Computed values

hexagonal Sc<sub>2</sub>Ru<sub>12</sub>P<sub>7</sub> (space group P-6), S replacing P (7-fold site), substituted fraction x = 1/14 by r2SCAN -> density of states within about 0.4 eV of the Fermi level 0.441 states/eV per atom
rhombohedral CsLi<sub>2</sub>BiBr<sub>6</sub> (space group R-3), Na replacing Li, substituted fraction x = 1/6 by HSE06 (remark: doubtful: it includes the strain energy of another functional's geometry) -> substitution energy -0.06 eV
rhombohedral Nb<sub>2</sub>VWC<sub>3</sub> (space group R3m), neutral interstitial Nb, cell size N<sub>atoms</sub> = 28 by WC (remark: doubtful: a label or description may not fit the structure that was computed) -> density of states within about 0.4 eV of the Fermi level 0.457 states/eV per atom
tetragonal Cs<sub>3</sub>Au<sub>2</sub>I (space group P4/mmm) by PET-OMat-S (machine-learned potential) -> elastic constant C44 5.21 GPa, Poisson's ratio (Hill average) 0.238
rhombohedral Y<sub>8</sub>Pt<sub>3</sub>PSe<sub>4</sub> (space group R-3m), neutral P-on-Pt antisite defect, cell size N<sub>atoms</sub> = 32 by HSE06 -> density of states within about 0.4 eV of the Fermi level 0.501 states/eV per atom
tetragonal Cs<sub>2</sub>PbGeBr<sub>6</sub> (space group I4/mmm), I replacing Br, substituted fraction x = 1/18 by PET-OMat-S (machine-learned potential) -> substitution energy 0.54 eV
tetragonal Cs<sub>2</sub>CuMnCl<sub>6</sub>(100) (space group I4/mmm), film thickness 7.2 Å by r2SCAN -> ionization potential 5.83 eV
hexagonal La<sub>3</sub>NiAlS<sub>7</sub> (space group P6<sub>3</sub>), As replacing S (site 3 of 3), substituted fraction x = 1/28 by r2SCAN (remark: not the ground state) -> lattice constant a 10.12 Å, lattice constant c 6.188 Å, mean distance from the doped site to its nearest neighbour 2.475 Å, change in volume per atom -0.006 %
tetragonal ScAl<sub>2</sub>Si(100) (space group I-4m2), film thickness 9.7 Å by HISS -> density of states within about 0.2 eV of the Fermi level 0.346 states/eV per atom
triclinic Bi<sub>4</sub>Sb<sub>2</sub>Se<sub>9</sub> (space group P-1) by r²SCAN+D3(BJ) -> volume 28.5 Å³/atom
tetragonal LaYAgCu(110) (space group P4mm), film thickness 10.0 Å by HSE06 (remark: doubtful: it includes the strain energy of another functional's geometry) -> surface energy 0.91 J/m2
Ti3MoCo2 (space group P4/mmm), (101) surface, 11.4 Å film by MACE-MPA-0 (machine-learned potential) -> surface energy 2.48 J/m2
Pd8AuIn2 (space group Immm) by r2SCAN -> formation energy -0.32 eV/atom
trigonal ordered In<sub>0.5</sub>Al<sub>0.5</sub>Sb<sub>0.5</sub>As<sub>0.5</sub>(11-20) (space group P3m1), film thickness 13.0 Å by HSE06 -> ionization potential 5.29 eV
tetragonal Ti<sub>2</sub>Co<sub>3</sub>Al<sub>3</sub> (space group P4mm), Pb replacing Al (12-fold site), substituted fraction x = 1/12 by vdW-DF3-opt2 (remark: doubtful: it includes the strain energy of another functional's geometry) -> substitution energy 1.87 eV
tetragonal ScIrSn (space group P4/nmm), Zr replacing Sc, substituted fraction x = 1/8 by OFR2 (remark: doubtful: the average over energy may be far from the value at the Fermi level itself, and can even change the other way) -> density of states within about 0.4 eV of the Fermi level 0.455 states/eV per atom